Compound  Case  Method  Remark  Stable charge state with the Fermi level at the VBM of monoclinic HfO₂ [e]  Lowest-formation-energy charge state for E_F at the conduction band edge of m-HfO₂ [e]
V_O near the m-HfO₂(001)/a-SiO₂ interface  depth 1.7 Å into m-HfO₂ measured from interface 2, 3 Hf neighbours  r2SCAN  one site in one model; shallow levels aren't counted  2  0.00